Calculated properties

Task: estimate the GGA-PBEsol result for GdP5 [P21/m].
Answer: calculated HOMO-LUMO energy gap ΔE_HL 0.000 eV

Q: What does HISS give for an iridium substitutional on cobalt (IrCo) (8-fold site) in Co3Cu2Al8 [Cmmm] (1 in 6)?
A: The DOS within ~0.4 eV of E_F is 0.220 states/eV per atom.

Task: estimate the r2SCAN meta-GGA result for a silver substitutional on platinum (AgPt) (site 2 of 3) in Pt3Al [P4/mbm] (1 in 24).
Answer: a-axis length 5.471 Å, cell parameter along the c axis 7.912 Å, mean dopant–neighbour distance over the 13 closest atoms 2.841 Å and volumetric strain based on volume per atom 0.377 %

Q: What does GGA-PBEsol give for Zr2O [P42/mnm]?
A: The ΔH_f is -1.88 eV per atom.

Task: estimate the GGA-PBEsol result for B4Si4Ge4AsP3 [P-4].
Answer: ΔH_f -0.06 eV per atom

Q: What does CAM-B3LYP give for a neutral antimony-on-indium antisite (SbIn) (site 2 of 2) in InAl2Sb3 [Pm] (48-atom cell) (remark: doubtful)?
A: The calculated maximum gap around the Fermi energy is 2.747 eV.

Task: estimate the r2SCAN meta-GGA result for the (1 0 1) face of Y5NiAu4 [P4/mmm] (13.8 Å film).
Answer: mean distance to the closest neighbouring atom 2.882 Å, separation of the film's two opposite outermost atomic planes 13.26 Å and shortest interatomic distance d_min 2.524 Å

Task: estimate the r2SCAN meta-GGA result for the (110) surface of Au5Zn4Ge [P4/mmm] (4.5 Å film).
Answer: surface energy σ 0.62 J/m2

Q: What does GGA-PBEsol give for an antimony substitutional on zirconium (SbZr) in a sheet of ZrNbSe4 (1 in 6)?
A: The substitution energy E_sub is 3.76 eV.

Task: estimate the r2SCAN meta-GGA result for a neutral B interstitial in Au7Cu2 [P-62m] (27-atom cell) (remark: doubtful).
Answer: DOS within ~0.4 eV of E_F 0.277 states/eV per atom

Q: What does BEEF-vdW give for GeCr2VSeS5 [P1]?
A: The magnetic moment is 0.74 μB/atom.

Task: estimate the HSEsol result for the (1 1 0) face of SnGe2Se2Te [Cmc21] (11.4 Å film) (remark: doubtful: it includes the strain energy of another functional's geometry).
Answer: surface energy σ 0.12 J/m2

Task: estimate the WC result for the (11-20) face of ScIn2AlN4 [R3m] (4.7 Å film) (remark: doubtful: it includes the strain energy of another functional's geometry).
Answer: surface energy σ 2.32 J/m2

Task: estimate the MACE-MPA-0+D3(BJ) (machine-learned potential) result for KCaSbI6 [P312].
Answer: Voigt–Reuss–Hill shear modulus 4.93 GPa, isotropic Young's modulus in the Voigt–Reuss–Hill (VRH) scheme 13.19 GPa, c11 22.94 GPa, c12 13.06 GPa, c13 9.18 GPa and c33 16.31 GPa

Task: estimate the r2SCAN meta-GGA result for FeSnPb [Ima2].
Answer: calculated density 9.841 g/cm^3, mean distance to the closest neighbouring atom 2.833 Å, a-axis length 5.423 Å, b 6.903 Å, cell parameter along the c axis 6.883 Å and average distance d_avg from Sn to the 15 nearest atoms 3.325 Å

Q: What does GGA-PBEsol give for a neutral niobium-on-platinum antisite (NbPt) in NbMo4Pt2Cu [P-4m2] (32-atom cell, from the pure elements)?
A: The E_f is 1.12 eV.

Task: estimate the HSE06 hybrid DFT result for HoFe3BC [P63/mmc].
Answer: magnetic moment 1.66 μB/atom

Q: What does HSE06 hybrid DFT give for the (010) surface of Ca2NiC2 [P-3m1] (8.9 Å film)?
A: The workfunction is 2.95 eV.

Task: estimate the r2SCAN meta-GGA result for PbAtI [Cm].
Answer: conduction-band effective mass 0.28 mₑ

Task: estimate the HSE06 hybrid DFT result for a (0001) thin film of Ru2Co5 (about 14 Å thick ({111} on the underlying cubic axes)) (remark: doubtful).
Answer: workfunction 5.42 eV

Task: estimate the HSE03 result for Ti6Rh7Al16 [Fm-3m].
Answer: DOS within ~0.4 eV of E_F 0.448 states/eV per atom

Task: estimate the HSEsol result for Ta2NbCo9 [R-3m].
Answer: calculated band gap E_g 0.00 eV

Task: estimate the TASK result for a neutral vacant selenium site (VSe) in a sheet of Hf5S8Se2 (30-atom cell) (remark: doubtful: the moment doesn't fit the electron count, so bands are partly filled on this k-mesh).
Answer: calculated maximum gap around the Fermi energy 1.727 eV and calculated HOMO-LUMO energy gap ΔE_HL 0.000 eV

Q: What does GGA-PBEsol give for Mg5Pd6Sn [P2/m]?
A: The lowest Γ-point phonon frequency excluding acoustic modes (imaginary reported as negative) is 76.77 cm^-1.